{"compound": "surface reaction RhF6_ads → RhF5_ads + F_ads on Rh(111) with 5.0 × 10¹⁴ cm⁻² of preadsorbed C2H5", "system": "simulation cell of 1.01 nm² in the surface plane", "method": "harmonic transition-state theory on RPBE//rev-vdW-DF2", "remark": "any barrier to entering the layer is left out; may be too fast, as any rise to the separated fragments isn't counted", "log10 of the reactive sticking probability at 300 °C, assuming no blocking by the layer": 0.0}
{"compound": "the reaction Ru(acac)2(CO)2* → Ru(acac)(CO)2* + acac* on Ru(10-15) precovered with 10.6 B per nm²", "system": "1.69 nm² cell, acac: acetylacetonate", "method": "harmonic transition-state theory on optB88-vdW//rev-vdW-DF2", "remark": "the same calculation in rev-vdW-DF2 missed its lab check on clean surfaces' barriers; the barrier may be too high, as the path starts above the reactants' lowest state; the surface itself rearranges; the search may have missed a lower arrangement of the layer; DFT didn't follow the whole path; may be too fast, as any rise to the separated fragments isn't counted", "log10 of the probability of reaction per surface impingement from the gas at 300 °C": 0.0}
{"compound": "the reaction Ir(MeCp)(cod)* → Ir(cyclo[CCH2CH2CHCHCH2CH2CH])(MeCp)* + H* on Ir(111) precovered with 3.7 N per nm²", "system": "1.61 nm² cell, cod: 1,5-cyclooctadiene", "method": "harmonic transition-state theory on RPBE//rev-vdW-DF2", "remark": "any barrier to entering the layer is left out", "log10 of the reactive sticking probability at 300 °C, assuming no blocking by the layer": -15.6}
{"compound": "reaction MoH2Cp2* → MoH2(cyclo[CCHCHCHCH])(Cp)* + H* on Mo(321) precovered with 10.8 O per nm²", "system": "simulation cell of 1.67 nm² in the surface plane", "method": "harmonic transition-state theory on rev-vdW-DF2", "remark": "this method missed its lab check on clean surfaces' barriers; the barrier may be too low, as DFT didn't follow the whole path; the path may rise further; only an estimate, as no saddle converged; may be too fast, as any rise to the separated fragments isn't counted", "log10 of the reactive sticking probability at 300 °C, assuming no blocking by the layer": 0.0}
{"compound": "WOCl4* → WOCl3* + Cl* over Si-terminated tetragonal WSi2(112) in the presence of 3.2 N(CH3)2 per nm²", "system": "simulation cell of 1.24 nm² in the surface plane", "method": "harmonic transition-state theory on RPBE//rev-vdW-DF2", "remark": "the layer rearranges into a higher form than its reference, and a lower one may exist; any barrier to entering the layer is left out; may be too fast, as any rise to the separated fragments isn't counted", "log10 of the reactive sticking probability at 300 °C, assuming no blocking by the layer": -17.1}